| formula | system | theory | Wiberg index of the scissile B–N bond to the leaving group | intrinsic atomic orbital (IAO) charge on the B center [e] | IAO partial charge of the leaving nitrogen atom [e] |
|---|---|---|---|---|---|
| the second intermediate in the aqueous cleavage of the B-N bond of B(NH2)(OH)-NHB(NH2)2 (a cluster model of boron nitride) by water | 3 further explicit waters, in pure water, associative path; at this point: adduct | ωB97M-V/SMD//B3LYP-D4 | 0.85 | 0.83 | -0.88 |